First-principles data

At the DFT (PBEsol) level, the V(110) surface in Im-3m (12.6 Å film) shows a work function of 4.86 eV. Measurements on V (Im-3m) find a work function of 4.12 eV (thermionic). At the DFT (PBE) level, the Hf1 Si1 Te1(100) surface in P4/nmm (5.5 Å film) shows a work function of 4.32 eV. According to DFT (PBE), a 2D slab of Mn1 Sb1 Se3 (remark: not the ground state) has a work function of 4.68 eV. At the DFT (PBE) level, the Al1 Co1 Cu1(110) surface in F-43m (5.8 Å film) (remark: doubtful) shows a work function of 4.28 eV. At the PBE+D3(BJ) level, a 2D slab of Hf1 Se2 Te2 Ti1 in P2/m (2 layers) shows a work function of 4.97 eV. According to DFT (r2SCAN), the (110) surface of YHg in Pm-3m (15.6 Å film) has a work function of 3.62 eV. According to DFT (r2SCAN), the Pd1 Th1(001) surface in Pnma (14.5 Å film) has a work function of 3.02 eV. At the DFT (r2SCAN) level, the Ag1 Al5(100) surface in C2/m (7.1 Å film) shows a work function of 4.10 eV. At the DFT-LDA level, a film, in (10-10) orientation, of Pt1 Sn1 (about 7 Å thick, with Pb for the outermost Sn) shows a work function of 4.21 eV. According to DFT (PBE), a film, in (111) orientation, of Cu (about 8 Å thick) has a work function of 4.87 eV. According to DFT (PBEsol), a substitutional Sn impurity at the Sb site (Sn_Sb) (site 4 of 4) in a sheet of S1 Sb4 Se1 Te4 (1 in 8) (remark: doubtful) has a work function of 5.46 eV. At the DFT (PBEsol) level, the As1 Co2 P1(010) surface in Pmn21 (5.2 Å film) shows a work function of 4.89 eV.